Computed values

DD-PBE0 on HSE06 geometries gives vanadium at the zinc position in wurtzite ZnO (space group P6_3mc, hexagonal) (charge +2, spin 1/2, about Cs symmetry, nucleus: Zn with 4 O at 1.94 to 2.10 Å, 3.28 Å from the atom with the most spin, mean of 4 alike) an eQV_zz/h (⁶⁷Zn) of 23.0 MHz and a Voronoi atomic spin population ρ of 0.002 electrons.